Computed values

Compound & Space group & Case & Theory & Remark & Result \\
\hline
aluminium nitride (AlN) & - & boron-for-aluminum substitution complexed with a hafnium-for-aluminum substitution & HSE06 & - & binding energy E$_b$ (energy cost of separating the pair) for p-type limit, E$_F$ = E$_v$ -0.18 eV; binding energy E$_b$ (energy cost of separating the pair) for E$_F$ = E$_v$ + E$_g$/2 0.17 eV; binding energy E$_b$ (energy cost of separating the pair) for n-type limit, E$_F$ = E$_c$ 0.81 eV; binding energy E$_b$ (energy cost of separating the pair) for neutral defects 0.42 eV \\
FeSi-type AlPd (110) & - & top layer Al, then AlPd & r2SCAN & - & average surface stress (f$_{xx}$ + f$_{yy}$)/2 (positive in tension) 1.4 N/m \\
Bi6HfO8(PO4)2 & C2 & Bi on Hf's site & r2SCAN with HSE06 band edges & - & charge-state transition level (−1/−3) referenced to the VBM 4.01 eV; charge-state transition level (−1/−3) under the CBM 0.11 eV \\
α-quartz silicon(IV) oxide & - & hafnium-for-silicon substitution complexed with a nitrogen-for-oxygen substitution & PBE0 & - & charge-state transition level (+2/+1) referenced to the VBM 1.80 eV; charge-state transition level (+1/0) referenced to the VBM 2.14 eV; charge-state transition level (0/−1) referenced to the VBM 4.11 eV \\
double perovskite Ba$_2$O$_6$SbY & - & zirconium-for-yttrium substitution & DD-RSH-CAM & - & charge-state transition level (+1/−1) referenced to the VBM 5.53 eV; charge-state transition level (+1/−1) under the CBM 1.62 eV \\
Ge$_2$HfO$_6$ & C2/c, No. 15 & - & r2SCAN & - & mean atomic volume 14.0 Å3/atom \\
AgCdInSe3 & Cm & Ag on Cd's site, in the growth that favours it most & r2SCAN+rVV10 with HSE06 band edges & - & energy of defect formation with the Fermi level at the gap centre 0.36 eV \\
Li3HoSb2 & P-3m1 & Zr on Ho's site, in the growth that favours it most & r2SCAN with HSE06 band edges & - & energy of defect formation with the Fermi level at the gap centre 0.59 eV \\
TbCuS2 & P21/c & (102) surface, ending in Cu over Tb & r2SCAN & 4f levels left out & average surface stress (f$_{xx}$ + f$_{yy}$)/2 (positive in tension) 0.4 N/m \\
zircon-type yttrium orthoarsenate (110) & I4$_1$/amd, No. 141 & top layer 2 O, then YAs, from the bulk band edges & r2SCAN & - & electron affinity χ 3.50 eV \\
α-dimagnesium silicate (010) & - & top layer half a layer of Mg, then O, from the bulk band edges & r2SCAN & - & valence band maximum below the vacuum level 7.01 eV \\
B$_2$MgNi$_3$ & P6$_4$22, No. 181 & As at infinite dilution & r2SCAN & it replaces B; with a chemical potential of -0.82 eV for the replaced atom & ΔH$_{sol}$ (elemental solute reference) 0.98 eV \\